{"formula": "Sr2FeTaO6", "sg": "P21/c", "xc": "r²SCAN", "crystal elongation from the Wulff construction": 1.02, "Wulff shape flatness": 1.01, "Wulff area fraction of the main facet family [%]": 23, "average surface energy of the equilibrium crystal shape [J/m2]": 1.289, "formation energy of a 5-nanometer particle [eV/atom]": -2.815, "equilibrium morphology sphericity": 0.95}
{"formula": "Ga4NiY", "sg": "Cmcm, orthorhombic", "xc": "r²SCAN", "crystal elongation from the Wulff construction": 1.06, "Wulff shape flatness": 1, "Wulff area fraction of the main facet family [%]": 45, "average surface energy of the equilibrium crystal shape [J/m2]": 1.15, "formation energy of a 5-nanometer particle [eV/atom]": -0.412, "equilibrium morphology sphericity": 0.95}
{"formula": "N2Zr5", "sg": "C2/c, monoclinic", "xc": "r²SCAN", "crystal elongation from the Wulff construction": 1.11, "Wulff shape flatness": 1.02, "Wulff area fraction of the main facet family [%]": 25, "average surface energy of the equilibrium crystal shape [J/m2]": 1.941, "formation energy of a 5-nanometer particle [eV/atom]": -0.900, "equilibrium morphology sphericity": 0.95}
{"formula": "CuIn3Sr2", "sg": "Cm, monoclinic", "xc": "r2SCAN+rVV10", "crystal elongation from the Wulff construction": 1.22, "Wulff shape flatness": 1.08, "Wulff area fraction of the main facet family [%]": 22, "average surface energy of the equilibrium crystal shape [J/m2]": 0.753, "formation energy of a 5-nanometer particle [eV/atom]": -0.284, "equilibrium morphology sphericity": 0.92}
{"formula": "Fe4NbTi", "sg": "P-3m1, trigonal", "xc": "r²SCAN", "crystal elongation from the Wulff construction": 1.02, "Wulff shape flatness": 1, "Wulff area fraction of the main facet family [%]": 35, "average surface energy of the equilibrium crystal shape [J/m2]": 2.61, "formation energy of a 5-nanometer particle [eV/atom]": 0.158, "equilibrium morphology sphericity": 0.97}
{"formula": "Sm5Tl2", "sg": "C2/c, monoclinic", "xc": "r²SCAN", "crystal elongation from the Wulff construction": 1.03, "Wulff shape flatness": 1.034, "Wulff area fraction of the main facet family [%]": 24, "average surface energy of the equilibrium crystal shape [J/m2]": 0.94, "equilibrium morphology sphericity": 0.95}
{"formula": "Sr3PtBi2", "sg": "Pnma", "xc": "r2SCAN+rVV10", "crystal elongation from the Wulff construction": 1.05, "Wulff shape flatness": 1.18, "Wulff area fraction of the main facet family [%]": 41, "average surface energy of the equilibrium crystal shape [J/m2]": 0.665, "formation energy of a 5-nanometer particle [eV/atom]": -0.840, "equilibrium morphology sphericity": 0.92}
{"formula": "Ta3Te2", "sg": "I4/mmm, tetragonal", "xc": "r2SCAN+D4", "crystal elongation from the Wulff construction": 1, "Wulff shape flatness": 5.09, "Wulff area fraction of the main facet family [%]": 70, "average surface energy of the equilibrium crystal shape [J/m2]": 0.43, "formation energy of a 5-nanometer particle [eV/atom]": -0.172, "equilibrium morphology sphericity": 0.62}
{"formula": "AgSn3Se4", "sg": "Cmmm", "xc": "r2SCAN+rVV10", "crystal elongation from the Wulff construction": 1.01, "Wulff shape flatness": 1, "Wulff area fraction of the main facet family [%]": 29, "average surface energy of the equilibrium crystal shape [J/m2]": 0.426, "formation energy of a 5-nanometer particle [eV/atom]": -0.298, "equilibrium morphology sphericity": 0.95}
{"formula": "CoDySi", "sg": "Pnma, orthorhombic", "xc": "r²SCAN", "crystal elongation from the Wulff construction": 1.29, "Wulff shape flatness": 1.006, "Wulff area fraction of the main facet family [%]": 45, "average surface energy of the equilibrium crystal shape [J/m2]": 1.43, "formation energy of a 5-nanometer particle [eV/atom]": -0.497, "equilibrium morphology sphericity": 0.92}
{"formula": "Zr3Mn8Zn", "sg": "P3m1", "xc": "r²SCAN", "crystal elongation from the Wulff construction": 1.03, "Wulff shape flatness": 1, "Wulff area fraction of the main facet family [%]": 29, "average surface energy of the equilibrium crystal shape [J/m2]": 1.75, "formation energy of a 5-nanometer particle [eV/atom]": 0.124, "equilibrium morphology sphericity": 0.97}